Simulation summary

At the r2SCAN+rVV10 with HSE06 band edges level, the H(As) defect in Al₂SbAs (P-4m2) (alloy with an ordered atomic arrangement) (remark: a charge may not be stable) shows a lower end of the stable charge-state range of -1 e.
According to DD-RSH-CAM, the Cr(In) defect in InAl₃As₄ (P-43m) (alloy with an ordered atomic arrangement) (remark: this method missed its lab check) has a lower end of the stable charge-state range of -1 e.
At the DD-RSH-CAM level, the P(Al) defect in Ga₇AlAs₈ (F-43m) (alloy with an ordered atomic arrangement) (remark: a charge may not be stable) shows a lower end of the stable charge-state range of -1 e.